{"compound": "GaB3N2Sb2", "space_group": "Pm, #6", "method": "sX-LDA", "calculated bandgap [eV]": 0.0}
{"compound": "D022 TiAl3", "method": "PET-OMat-S (machine-learned potential)", "remark": "without LO-TO splitting", "maximum zone-center phonon frequency (no LO-TO splitting) [cm^-1]": 340}
{"compound": "Cu3AuS2", "space_group": "R32, #155", "system": "uniaxial strain ∥ [0001]: +4.5%", "method": "N12-SX", "calculated smallest direct gap [eV]": 2.184}
{"compound": "Cd2SnSe3S", "space_group": "Cc, #9", "method": "PET-OMAD-S (machine-learned potential)", "bulk modulus K [GPa]": 26}